Task: estimate the rev-vdW-DF2//r²SCAN+rVV10 result for an inhibitor layer of trimethoxy(propyl)silane (bound by Si(nPr)(OMe)3 + H* → SiC5H13O2* + CH4O) on native cobalt oxide, modelled as wurtzite CoO(0001) with 5.7 bridging OH/nm² (1.40 nm² cell) (remark: r2SCAN+rVV10 missed its lab check on layers' densities and losses; this method nearly closes the oxide's gap).
Answer: saturation coverage (until sites run out or further molecules gain over 1.0 eV less than the first) 2.8 molecules per nm²

Task: estimate the transition-state theory on r²SCAN+rVV10 result for the reaction AlEt3 → AlEt2* + Et* (AlEt3 = triethylaluminium) at a full inhibitor layer of aniline (bound by aniline → C6H6N* + ½ H2; 2.7 per nm²), less one molecule per cell, on clean (110) facet of W (1.48 nm² cell, gas at 10 Pa) (remark: not checked against measurements; with estimated vibrations).
Answer: Arrhenius activation energy of the reaction from the adsorbed state (250 °C) 0.42 eV, log10 of the prefactor of the reaction from the adsorbed state in s⁻¹ (250 °C) 13.0, log10 of the rate constant of the reaction from the adsorbed state in s⁻¹ (250 °C) 9.0, log10 of the reverse rate constant in s⁻¹ (250 °C) 7.0 and log10 of the forward rate per site in s⁻¹, ignoring the reverse reaction (250 °C) 4.3